First-principles data

Compound  Method  Result
O2 on (0001)-oriented cobalt with an oxygen adlayer of 1/4 monolayer  PET-MAD (a learned potential)  O2 dissociation energy barrier ΔE‡ 0.00 eV; dissociative adsorption energy of O2 -6.49 eV
O2 on (110)-oriented tungsten with an oxygen adlayer of 3/4 monolayer  BEEF-vdW (VASP, free layers: 2, layers: 4)  O2 dissociation energy barrier ΔE‡ 0.00 eV; dissociative adsorption energy of O2 -6.87 eV; surface work function φ prior to O2 adsorption 6.12 eV
O2 on (0001)-oriented scandium with an oxygen adlayer of 1/2 monolayer  the mean of r2SCAN and BEEF-vdW  O2 dissociation energy barrier ΔE‡ 0.00 eV; dissociative adsorption energy of O2 -13.0 eV; surface work function φ prior to O2 adsorption 3.38 eV
O2 on (111)-oriented lead with an oxygen adlayer of 1/2 monolayer  PET-MAD (a learned potential)  O2 dissociation energy barrier ΔE‡ 0.00 eV; dissociative adsorption energy of O2 -6.34 eV